First-principles data

AlGaBi2 (P4/mmm) by DFT (PBEsol) -> E_f 0.2 eV atom⁻¹
MoReS4, sheet by PET-OMat-S (machine-learned potential) -> E_f -0.6 eV atom⁻¹